According to PBEsol ΔSCF on r²SCAN+rVV10 geometries, a surface As atom (bonded to H and 3 Ga; 0.4 Å below the adsorbate-free surface's top heavy atom) beside the adsorbed product of the step MeOH → OMe* + H* (MeOH dissociates at a bond to H) on pristine GaAs (110) facet (coverage 0.74 per nm²) (remark: its lab check passed, but had no case like this; its calibration, in a metal, may not carry over; the product may have lower forms) has an As 3d5/2 core ionization energy (relative to the vacuum level of the surface with no adsorbate, calibrated using one experimental peak) of 46.32 eV.
At the PBEsol ΔSCF on r²SCAN+rVV10 geometries level, an As atom (bonded to 3 Pd of the surface) of reacted AsH3 (split into As (on Pd) and 3 × H (on Pd)) on bare Pd(111) surface (coverage 0.95 per nm²) (remark: its lab check passed, but had no case like this; its calibration, in a metal, may not carry over; other products may be lower) shows an As 3d5/2 core-level binding energy relative to E<sub>F</sub> (calibrated against one experimental peak) of 40.91 eV.